Simulation summary

HSE06 gives the (10-10) face of FrMnBr3 (P6_3/mmc) (film thickness 19.8 Å) (remark: not the ground state) an average distance from each atom to its closest neighbor of 2.926 angstrom, an extent of the slab's atomic coordinates along the surface normal of 17.88 angstrom and a minimum atomic pair distance r_min of 2.668 angstrom.

r2SCAN predicts that the (101) surface of TiHg (P4/mmm) (14.4 Å film) has an average distance from each atom to its closest neighbor of 2.880 angstrom, an extent of the slab's atomic coordinates along the surface normal of 12.37 angstrom and a minimum atomic pair distance r_min of 2.782 angstrom.

r2SCAN gives the (010) face of CsAgS3 (C2/c) (film thickness 12.9 Å) an average distance from each atom to its closest neighbor of 2.437 angstrom, an extent of the slab's atomic coordinates along the surface normal of 11.58 angstrom and a minimum atomic pair distance r_min of 2.084 angstrom.

r2SCAN gives the (010) face of Sr2ScZrO6 (P2_1/c) (film thickness 5.8 Å) an average distance from each atom to its closest neighbor of 2.087 angstrom, an extent of the slab's atomic coordinates along the surface normal of 4.852 angstrom and a minimum atomic pair distance r_min of 1.956 angstrom.

HSE06 predicts that the (110) face of ordered PbS0.2Te0.8 (C2/m) (film thickness 8.5 Å) has an average distance from each atom to its closest neighbor of 2.912 angstrom, an extent of the slab's atomic coordinates along the surface normal of 7.816 angstrom and a minimum atomic pair distance r_min of 2.668 angstrom.

r2SCAN predicts that the (001) face of NiFe (I4_1/amd) (film thickness 12.4 Å) has an average distance from each atom to its closest neighbor of 2.460 angstrom, an extent of the slab's atomic coordinates along the surface normal of 11.21 angstrom and a minimum atomic pair distance r_min of 2.419 angstrom.

r2SCAN predicts that the (0001) face of Ni6Ga8Al (R-3) (film thickness 9.7 Å) has an average distance from each atom to its closest neighbor of 2.400 angstrom, an extent of the slab's atomic coordinates along the surface normal of 8.134 angstrom and a minimum atomic pair distance r_min of 2.395 angstrom.

r2SCAN gives the (100) surface of SrPdSb (I41md) (6.7 Å film) an average distance from each atom to its closest neighbor of 2.803 angstrom, an extent of the slab's atomic coordinates along the surface normal of 5.152 angstrom and a minimum atomic pair distance r_min of 2.550 angstrom.

HSE06 predicts that the (100) surface of Cd4MnS4Se (I-4) (4.6 Å film) has an average distance from each atom to its closest neighbor of 2.403 angstrom, an extent of the slab's atomic coordinates along the surface normal of 3.588 angstrom and a minimum atomic pair distance r_min of 2.360 angstrom.

r2SCAN predicts that the (100) face of TaRh2 (Cmmm) (film thickness 3.9 Å) has an average distance from each atom to its closest neighbor of 2.532 angstrom, an extent of the slab's atomic coordinates along the surface normal of 2.017 angstrom and a minimum atomic pair distance r_min of 2.494 angstrom.

r2SCAN gives the (101) surface of Nb3Si2 (P4/mbm) (7.7 Å film) an average distance from each atom to its closest neighbor of 2.518 angstrom, an extent of the slab's atomic coordinates along the surface normal of 7.054 angstrom and a minimum atomic pair distance r_min of 2.359 angstrom.

r2SCAN predicts that the (001) surface of LaTiO3 (C2/m) (11.7 Å film) has an average distance from each atom to its closest neighbor of 1.978 angstrom, an extent of the slab's atomic coordinates along the surface normal of 9.700 angstrom and a minimum atomic pair distance r_min of 1.775 angstrom.

r2SCAN gives the (001) surface of Hf4NbN5 (I4/m) (4.5 Å film) an average distance from each atom to its closest neighbor of 2.169 angstrom, an extent of the slab's atomic coordinates along the surface normal of 2.953 angstrom and a minimum atomic pair distance r_min of 2.145 angstrom.

HSE06 predicts that the (010) face of CdHg2S3 (Cc) (film thickness 12.4 Å) has an average distance from each atom to its closest neighbor of 2.498 angstrom, an extent of the slab's atomic coordinates along the surface normal of 10.79 angstrom and a minimum atomic pair distance r_min of 2.468 angstrom.

HSE06+D3 gives a two-dimensional (2D) nanosheet of HfSn2S6 (P-31m) (3L) an average distance from each atom to its closest neighbor of 2.556 angstrom, a distance between the outermost atomic planes of 15.21 angstrom and a mean interlayer d-spacing of 6.156 angstrom.

r2SCAN gives the (110) face of TaRuAu (I4mm) (film thickness 11.7 Å) an average distance from each atom to its closest neighbor of 2.600 angstrom, an extent of the slab's atomic coordinates along the surface normal of 9.681 angstrom and a minimum atomic pair distance r_min of 2.461 angstrom.

r2SCAN gives the (100) surface of Ag7Cu (Cmmm) (15.5 Å film) an average distance from each atom to its closest neighbor of 2.743 angstrom, an extent of the slab's atomic coordinates along the surface normal of 15.05 angstrom and a minimum atomic pair distance r_min of 2.658 angstrom.

r2SCAN gives the (100) surface of NbPt2Pd6 (C2/m) (11.1 Å film) an average distance from each atom to its closest neighbor of 2.697 angstrom, an extent of the slab's atomic coordinates along the surface normal of 10.24 angstrom and a minimum atomic pair distance r_min of 2.636 angstrom.

r2SCAN predicts that the (101) face of HfTi2Zn3 (P4/mmm) (film thickness 12.0 Å) has an average distance from each atom to its closest neighbor of 2.701 angstrom, an extent of the slab's atomic coordinates along the surface normal of 11.15 angstrom and a minimum atomic pair distance r_min of 2.622 angstrom.

r2SCAN predicts that the (100) face of RhPd2Cu5 (I4/mmm) (film thickness 5.7 Å) has an average distance from each atom to its closest neighbor of 2.511 angstrom, an extent of the slab's atomic coordinates along the surface normal of 3.992 angstrom and a minimum atomic pair distance r_min of 2.471 angstrom.

r²SCAN+D3(BJ) predicts that a sheet of RhNi3Se8 (P-3m1) (2 layers) has an average distance from each atom to its closest neighbor of 2.380 angstrom, a distance between the outermost atomic planes of 7.535 angstrom and a mean interlayer d-spacing of 5.003 angstrom.

r2SCAN predicts that the (100) face of CrP2 (C2/m) (film thickness 14.1 Å) has an average distance from each atom to its closest neighbor of 2.301 angstrom, an extent of the slab's atomic coordinates along the surface normal of 12.45 angstrom and a minimum atomic pair distance r_min of 2.184 angstrom.

r2SCAN gives the (10-10) surface of VMoP2 (P-3m1) (5.4 Å film) an average distance from each atom to its closest neighbor of 2.365 angstrom, an extent of the slab's atomic coordinates along the surface normal of 4.700 angstrom and a minimum atomic pair distance r_min of 2.337 angstrom.

r2SCAN predicts that the (10-10) face of Sc3IrGa2Al3 (P-62m) (film thickness 5.7 Å) has an average distance from each atom to its closest neighbor of 2.614 angstrom, an extent of the slab's atomic coordinates along the surface normal of 4.516 angstrom and a minimum atomic pair distance r_min of 2.563 angstrom.